crystal; system; method; remark; result
nitrogen on the oxygen site near the interface of a-SiO2 on a-InGaZnO4; d = 5.5 Å from interface 1 into a-SiO2, local coordination 2 × Si; HSE; "one site in one model; a metastable level; not converged with the cell's size; this method missed its lab check"; "thermodynamic charge-state transition energy (+2/+1) measured from the valence band top of amorphous InGaZnO4 1.59 eV; trap depth below the conduction band of amorphous InGaZnO4, +2/+1 transition 1.03 eV; thermodynamic charge-state transition energy (+2/+1) measured from the valence band top of amorphous SiO2 2.34 eV; trap depth below the conduction band of amorphous SiO2, +2/+1 transition 5.13 eV"
N on O's site near the interface of amorphous Al2O3 on amorphous InGaZnO4; 6.5 Å into the amorphous InGaZnO4 from interface 1; r²SCAN; "one site in one model; a metastable level in HSE06; the glass itself may hold the carrier; includes a wider rearrangement of the stack; a lower state of another sort isn't counted; an unsure charge correction; its depth differs with its charge; the same calculation in HSE06 missed its lab check"; thermodynamic charge-state transition energy (+5/+4) measured from the valence band top of amorphous InGaZnO4 1.33 eV